DFT results

compound  system  functional  remark  avg. ICOHP (Ge–Ge back bonds, intact), before modification, surface Ge binding 1 added F [eV]  average back-bond ICOHP to Ge after surface modification (unbroken bonds, surface Ge with 1 added F) [eV]
initially clean Ge(100)-p(2×2) with buckled dimers after adsorption of 7.8 F atoms per nm²  in-plane supercell area: 1.28 nm2  r2SCAN+rVV10  a rebuilt layer, which a real surface needn't reach; from a provisional projection  -4.95  -5.01